When a free-standing 2D crystal of cupric fluoride (+1.2% biaxial strain in its plane) is calculated with r2SCAN meta-GGA, the calculated band gap is 1.60 eV. We ran PET-OMat-S (machine-learned potential) on Si4TaTi2V (space group Pmmm, orthorhombic) and found that its E_form is -0.40 eV/atom. When WAsBr (space group P-6m2) is calculated with rev-vdW-DF2, the E_form is 0.15 eV/atom. We ran DFT (PBE) on cubic gallium(III) antimonide and found that its bulk modulus is 45 GPa. Experimentally, GaSb (F-43m) has a bulk modulus of 55 GPa (crystalline). We ran DFT (PBEsol) on Fe2NiPt (space group Pmm2, orthorhombic) (-0.5% biaxial strain in the (010) plane) and found that its maximum distance from Fe to its first-shell neighbors is 2.660 Å and its out-of-plane strain ε⊥ for the (010) orientation is 0.354 %. We ran PET-OMat-S (machine-learned potential) on Al2Ni (space group P2_1/m, monoclinic) (+3.38% shear strain between [100] and [010]) and found that its strain-induced change in total energy is 1.406 meV atom⁻¹ and its shear stress component is 0.968 GPa. When Ag3Cu3Al2 (space group Pmm2) is calculated with PET-OMat-S (machine-learned potential), the volume is 14.9 Å³/atom. We ran DFT (PBEsol) on BaSrPdO3 (space group Imm2) (at 6 GPa) and found that its maximum distance from Ba to its first-shell neighbors is 2.744 Å and its relative volume change is -5.154 %. We ran r2SCAN meta-GGA on TaW (space group P2/m, monoclinic) and found that its N(E) within ~0.2 eV of EF is 0.730 states/eV per atom. When NbS8Sn3 (space group R-3m, rhombohedral) is calculated with BLYP, the lowest optical phonon frequency at Γ (imaginary shown as negative) is -85.53 cm^-1. We ran PET-OMat-S (machine-learned potential) on HfN2Zr (space group P4/mmm, tetragonal) and found that its elastic constant C44 is 102.0 GPa, its Poisson's ratio (Hill) is 0.274, its longitudinal acoustic velocity (polycrystalline average) is 6.374 km/s, its vt (polycrystal) is 3.559 km/s and its θD^el is 516.8 K. We ran DFT (PBEsol) on AgTi (space group P-6m2, hexagonal) and found that its calculated band gap is 0.00 eV.